Computed values

We ran DFT (PBEsol) on Ga5AlN6 in Cmmm (+1% biaxial strain in the (001) plane) (remark: without LO-TO splitting) and found that its highest zone-center phonon frequency is 608 cm-1.
When Ag2TlPO4 in I-42m (at the lattice parameters of Na2TlPO4) is calculated with DFT (PBEsol) (remark: without LO-TO splitting), the highest zone-center phonon frequency is 944 cm-1.
We ran DFT (PBEsol) on CoPt3 in Pm-3m (sheared by +3.6% between the [110] and [001] axes) (remark: without LO-TO splitting) and found that its highest zone-center phonon frequency is 211 cm-1.
We ran DFT (PBEsol) on Cu3VSe3Te in R3m (remark: without LO-TO splitting) and found that its highest zone-center phonon frequency is 342 cm-1.
When YPt3B2 in P6/mmm is calculated with DFT (PBEsol) (remark: without LO-TO splitting), the highest zone-center phonon frequency is 564 cm-1.
When Sc2ZnIn in P4/mmm (+4.5% shear strain between [100] and [001]) is calculated with hybrid DFT (HSE06) (remark: without LO-TO splitting), the highest zone-center phonon frequency is 229 cm-1.
We ran DFT (PBEsol) on BaSr3Co2Pd2N2 in Fmmm (remark: without LO-TO splitting) and found that its highest zone-center phonon frequency is 868 cm-1.
When Pd3WS3Se2 in Cm is calculated with DFT (r2SCAN) (remark: without LO-TO splitting), the highest zone-center phonon frequency is 390 cm-1.